First-principles data

Fe3Pd6Pt intermetallic in P2_1/m, #11; r2SCAN meta-GGA; states at the Fermi level per eV per atom of its element (Fe 3d) 0.64; states at the Fermi level per eV per atom of its element (Pd 4d) 0.30; states at the Fermi level per eV per atom of its element (Pt 5d) 0.51